Simulation summary

transition-state theory on rev-vdW-DF2//r²SCAN+rVV10 predicts that the reaction N-H* + MoCl5 → N-MoCl4* + HCl at a full inhibitor layer of pivalic acid (bound by tBuCOOH + NH2* → C5H9O2* + NH3; 3.4 per nm²) on amorphous Si3N4 film surface with NH2 and NH site densities of 4.3 and 4.3 nm⁻², respectively (1.16 nm² cell, gas at 10 Pa) (remark: not checked against measurements; from a constrained structure, not a true saddle; its edge-sharing tetrahedra may be unusually reactive; one patch of a glass that a learned potential made; the final products' energy is unknown; the slab has a lower form; with estimated vibrations) has a log10(r_net / s⁻¹) per site at 250 °C, competing reactions neglected of -53.3, a log10(r_net / s⁻¹) per site at 400 °C, competing reactions neglected of -41.9 and a log10(r_net / s⁻¹) per site at 550 °C, competing reactions neglected of -34.6.
transition-state theory on rev-vdW-DF2//r²SCAN+rVV10 predicts that the reaction Ru(EtCp)(NC4H4) → C11H12NRu* + H* (by C-H scission; Ru(EtCp)(NC4H4) = (ethylcyclopentadienyl)(pyrrolyl)ruthenium) at a full inhibitor layer of acetic acid (bound by AcOH → C2H3O2* + ½ H2; 7.6 per nm²) on pristine Ru(0001) (1.57 nm² cell, gas at 10 Pa) (remark: not checked against measurements; an inhibitor lifts off the surface, over an unknown barrier; from a constrained structure, not a true saddle; includes a rearrangement of the surface; the final products' energy is unknown; the inhibitors move aside, over an unknown barrier; with estimated vibrations) has a log10(r_net / s⁻¹) per site at 150 °C, competing reactions neglected of -69.0, a log10(r_net / s⁻¹) per site at 250 °C, competing reactions neglected of -56.1 and a log10(r_net / s⁻¹) per site at 350 °C, competing reactions neglected of -47.3.
transition-state theory on rev-vdW-DF2//r²SCAN+rVV10 predicts that the reaction [CH3S]* + HfCp(NMe2)3 → NMe2* + [CH3S]Hf(C5H5)(NMe2)2 (HfCp(NMe2)3 = (cyclopentadienyl)tris(dimethylamido)hafnium) at a full inhibitor layer of methanethiol (bound by MeSH + OH* → CH3S* + H2O; 3.3 per nm²), less one molecule per cell, on a-HfO2 with a surface OH coverage of 6.7 per nm² (1.19 nm² cell, gas at 10 Pa) (remark: not checked against measurements; one patch of a glass that a learned potential made; with estimated vibrations) has a log10(r_net / s⁻¹) per site at 150 °C, competing reactions neglected of -7.6, a log10(r_net / s⁻¹) per site at 250 °C, competing reactions neglected of -7.1 and a log10(r_net / s⁻¹) per site at 350 °C, competing reactions neglected of -6.7.
transition-state theory on r²SCAN+rVV10 predicts that the reaction GeH4 → GeH3* + H* (opening one of the surface's Si-O bonds) on dried amorphous SiO2 with 1.4 × 10¹⁴ free OH/cm² and strained, exposed surface Si (1.45 nm² cell, gas at 10 Pa) (remark: this method missed its lab check on sticking probabilities; one patch of a glass that a learned potential made; the product can fall back, so it assumes a further step that takes 1 s; the slab has a lower form) has a log10(r_net / s⁻¹) per site at 150 °C, competing reactions neglected of -3.2, a log10(r_net / s⁻¹) per site at 250 °C, competing reactions neglected of -3.1, a log10(r_net / s⁻¹) per site at 350 °C, competing reactions neglected of -4.5 and a log10(r_net / s⁻¹) per site at 450 °C, competing reactions neglected of -5.5.
transition-state theory on ωB97M-V//r²SCAN+rVV10 predicts that the reaction [C4H10N]* + MoO2Cl2 → Cl* + [C4H10N]MoO2Cl* at a full inhibitor layer of butylamine (bound by BuNH2 + OH* → C4H10N* + H2O; 3.6 per nm²), less one molecule per cell, on amorphous Al2O3 with 7.2 OH per nm² (1.11 nm² cell, gas at 10 Pa) (remark: not checked against measurements; an unconfirmed saddle; one patch of a glass that a learned potential made; other bonds change too; the product can fall back, so it assumes a further step that takes 1 s; the slab has a lower form; with estimated vibrations) has a log10(r_net / s⁻¹) per site at 250 °C, competing reactions neglected of -1.2, a log10(r_net / s⁻¹) per site at 400 °C, competing reactions neglected of -1.1 and a log10(r_net / s⁻¹) per site at 550 °C, competing reactions neglected of -2.2.
transition-state theory on optB88-vdW//r²SCAN+rVV10 predicts that the reaction [C4H9S]* + AlCl3 → Cl* + [C4H9S]AlCl2 at a full inhibitor layer of butanethiol (bound by BuSH → C4H9S* + ½ H2; 6.1 per nm²) on pristine Cu(111) (1.48 nm² cell, gas at 10 Pa) (remark: not checked against measurements; with estimated vibrations) has a log10(r_net / s⁻¹) per site at 150 °C, competing reactions neglected of -19.9, a log10(r_net / s⁻¹) per site at 250 °C, competing reactions neglected of -15.9 and a log10(r_net / s⁻¹) per site at 350 °C, competing reactions neglected of -13.3.
transition-state theory on rev-vdW-DF2//r²SCAN+rVV10 gives the reaction MoCp2H2 → MoH(C5H5)2* + H* (MoCp2H2 = bis(cyclopentadienyl)dihydridomolybdenum) on bare Mo(110) (1.12 nm² cell, gas at 10 Pa) (remark: this method missed its lab check on sticking probabilities; a lower path may exist; the adsorbed molecule has a nearly broken bond; the product isn't quite the equation's; the saddle may be that of another motion) a log10(r_net / s⁻¹) per site at 150 °C, competing reactions neglected of 4.2, a log10(r_net / s⁻¹) per site at 250 °C, competing reactions neglected of 4.2, a log10(r_net / s⁻¹) per site at 350 °C, competing reactions neglected of 4.1 and a log10(r_net / s⁻¹) per site at 450 °C, competing reactions neglected of 4.1.
transition-state theory on rev-vdW-DF2//r²SCAN+rVV10 gives the reaction [C2H3O2]* + MoF6 → F* + [C2H3O2]MoF5* at a full inhibitor layer of acetic acid (bound by AcOH → C2H3O2* + ½ H2; 7.4 per nm²), less one molecule per cell, on pristine W(110) (1.48 nm² cell, gas at 10 Pa) (remark: not checked against measurements; each molecule is taken to wait as the bound ion; from a constrained structure, not a true saddle; its electronic state is in doubt; the adsorbed precursor is ionized, so this holds only at about one per cell; the final products' energy is unknown; with estimated vibrations) a log10(r_net / s⁻¹) per site at 250 °C, competing reactions neglected of -18.7, a log10(r_net / s⁻¹) per site at 400 °C, competing reactions neglected of -12.4 and a log10(r_net / s⁻¹) per site at 550 °C, competing reactions neglected of -9.9.
transition-state theory on r²SCAN+rVV10 predicts that the reaction O-H* + MoO2Cl2 → O-MoO2Cl* + HCl at a full inhibitor layer of (dimethylamino)trimethylsilane (bound by SiMe3(NMe2) + H* → SiC3H9* + C2H7N; 3.0 per nm²), less one molecule per cell, on hydroxylated monoclinic ZrO2 (-111) surface with a bridging OH density of 4.5 nm⁻² (1.33 nm² cell, gas at 10 Pa) (remark: not checked against measurements; from a constrained structure, not a true saddle; the products lie above the transition state; with estimated vibrations) has a log10(r_net / s⁻¹) per site at 250 °C, competing reactions neglected of 4.2, a log10(r_net / s⁻¹) per site at 400 °C, competing reactions neglected of 4.2 and a log10(r_net / s⁻¹) per site at 550 °C, competing reactions neglected of 4.1.